formula & symmetry & system & functional & remark & result \\
\hline
Si(100)-(2×1), with one H on each dimer atom & - & B atom (bonded to 4 H, and to Si of the surface) of intact adsorbed BH3, coverage 0.85 per nm² & HSE06 ΔSCF on r²SCAN+rVV10 geometries & not checked against measurements & XPS chemical shift of B 1s vs. B bonded to 3 H in BH3(g) -4.89 eV \\
h-boron nitride & No. 194 & boron-site aluminum, at the measured lattice, charge 0, atom: B with 3 N at 1.43 to 1.50 Å, 2.7 Å from the defect & PBEsol ΔSCF on r²SCAN geometries & such values missed their lab check, which had only other elements & B 1s BE shift vs. pristine crystal 0.70 eV \\